Co2Ni (space group P-3m1), transition: Curie by r2SCAN linear response => mean-field TC from linear-response exchange parameters 2270 K, Curie-Weiss temperature from linear response 2270 K, magnon bandwidth from linear-response theory 917 meV, magnon stiffness (linear response) 820 meV Å²